Computed values

Measurements on unstrained CdS (P63mc) find an electron mass of 0.2 m_e (at Γ). With DFT-r2SCAN, we obtain for the cadmium sulfide CdS (P3m1, trigonal) ((0001) plane strained biaxially by +3%, remaining dimensions unchanged) an electron band mass of 0.14 m₀.
With rSCAN, we obtain for the barium aluminum hafnium oxide BaAl2HfO6 (P4/mmm, tetragonal) an electron band mass of 0.58 m₀.
With DFT-PBE, we obtain for Pb5S2Se2Te (I4mm, tetragonal) an electron band mass of 0.54 m₀.
Calculations on ordered Ga0.5Al0.5N (P3m1, trigonal) (-1% axial strain in the [0001] direction) with DFT (LDA) yield an electron band mass of 0.27 m₀.
Experimentally, unstrained SiC (6H, P63mc) has an electron mass of 0.69 m_e. With DFT-PBEsol, we obtain for 6H-SiC (P63mc, hexagonal) ((0001) biaxial strain, ε = +4.5%) an electron band mass of 0.39 m₀.
Calculations on the strontium zirconium titanium oxide Sr2ZrTiO6 (P4/mmm, tetragonal) with DFT-PBE yield an electron band mass of 0.63 m₀.
Calculations on GeO2 (Cc, monoclinic) with DFT (LDA) yield an electron band mass of 0.52 m₀.
Calculations on CSi2O6 (C2, monoclinic) with DFT-PBEsol yield an electron band mass of 0.53 m₀.
Calculations on the potassium copper antimonide K5CuSb2 (R-3m, rhombohedral) ((0001) biaxial strain, ε = +2.4%) with vdW-DF-cx yield an electron band mass of 0.19 m₀.
With DFT-PBE, we obtain for the silver tantalum niobium oxide Ag2TaNbO6 (Cm, monoclinic) an electron band mass of 0.37 m₀.
Calculations on GeSe2 (I-42d) with RPBE (remark: doubtful) yield an electron band mass of 0.90 m₀.
Calculations on the gallium aluminum oxide GaAlO3 (R3m, rhombohedral) ((11-20) biaxial strain, ε = +1.6%) with DFT-PBEsol yield an electron band mass of 0.28 m₀.
Calculations on a 2D form of Sb2Ge3O9 (+0.5% in-plane uniaxial strain perpendicular to the shortest lattice vector) with DFT-PBEsol yield an electron band mass of 5.43 m₀.
Calculations on the hafnium tin oxide HfSn3O8 (I-42m, tetragonal) (pressurized to 10 GPa) with optB88-vdW yield an electron band mass of 0.25 m₀.
In experiments on SrTiO3 (Pm-3m), the electron mass is 1.3 m_e (density-of-states, degenerate n-type, Schottky barrier tunnelling). With DFT (LDA), we obtain for cubic SrTiO3 (Pm-3m) (+2% uniaxial strain along [001]) an electron band mass of 0.56 m₀.
Calculations on the cesium cadmium mercury chloride Cs2CdHgCl6 (Fm-3m, cubic) with DFT-r2SCAN yield an electron band mass of 0.22 m₀.
Calculations on the yttrium scandium aluminum nitride YScAlN3 (P3m1, trigonal) with DFT-PBE yield an electron band mass of 0.29 m₀.
With DFT-PBEsol, we obtain for Ga3InP3As (Cm, monoclinic) ((001) biaxial strain, ε = -3%) an electron band mass of 0.13 m₀.
As measured, SiO2 (amorphous) has an electron mass of 0.5 m_e (film, tunnelling effective mass, thermally grown thin oxide, Fowler-Nordheim tunnelling). With DFT-PBEsol, we obtain for β-tridymite SiO2 (P63/mmc) (+2% biaxial strain in the (0001) plane, other dimensions held) an electron band mass of 0.56 m₀.
With DFT-PBEsol, we obtain for the sodium aluminum telluride NaAlTe2 (I4/mcm, tetragonal) an electron band mass of 0.28 m₀.
Calculations on MoWS2Se2 (Pm, monoclinic) ((001) biaxial strain, ε = -1.5%) with GFN1-xTB (tight binding) (remark: doubtful: it relaxed to a cell whose proportions differ from the given one's by over 8%) yield an electron band mass of 0.73 m₀.
Calculations on BaPbSn2O6 (P4/mmm) with DFT-r2SCAN yield an electron band mass of 0.25 m₀.
Calculations on bulk Janus 3R-MoSSe ((0001) biaxial strain, ε = -1%) with GFN1-xTB (tight binding) (remark: doubtful: it relaxed to a cell whose proportions differ from the given one's by over 8%) yield an electron band mass of 0.92 m₀.
With DFT-PBEsol, we obtain for ZrSrBaGeO6 (F-43m, cubic) (lattice fixed to that of BaSrZrSnO6) an electron band mass of 0.43 m₀.